* Al-substituting S at the [001] symmetric tilt Σ5 (310) grain boundary in CsCl-type IrAl, solute coverage of one atom per 0.85 nm²: DFT (r2SCAN) (remark: not checked against measurements; the solute relaxes over 1 Å off that site) segregation energy from a substitutional site in bulk IrAl (negative if bound) (most stable site) -2.57 eV
* Ti substituting for Al at the coincidence interface of IrAl(110) with O-terminated α-quartz SiO2(0001), substituting for Al 0.9 Å from the interface plane, one solute atom per 1.27 nm², matched at 10:6 surface cells, rotated by 0°, SiO2 strained by 1.4% and -0.6%: DFT (r2SCAN) (remark: not checked against measurements; an idealized interface, with no sites tried inside the SiO2; the partner has distorted; the host has moments that may be an artifact) segregation energy from a substitutional site in bulk IrAl (negative if bound) -0.59 eV